Compound	System	Method	Remark	Binding energy Eb of the antimony 3d5/2 level with respect to the vacuum level of the surface without adsorbates (calibrated to one measured line) [eV]
(101) surface of α-cristobalite SiO₂ with a single-silanol density of 4.9 nm⁻²	Sb atom (in C8H24GeO2SbSi2; bonded to Ge and 2 Si) of the adsorbed product of the step O-Ge(OMe)3* + Sb(SiMe3)3 → O-Ge(OMe)2(Sb(SiMe3)2)* + SiMe3(OMe) (earlier: Ge(OMe)4 binds at O-H and loses OMe as MeOH), adsorbed at a surface density of 0.61 × 10¹⁴ per cm²	r²SCAN ΔSCF on r²SCAN+rVV10 geometries	its lab check passed, but had no case like this; its calibration, in a metal, may not carry over; the product may have lower forms; less sure, as electrons probably drifted into a level that the hole pulls down	534.02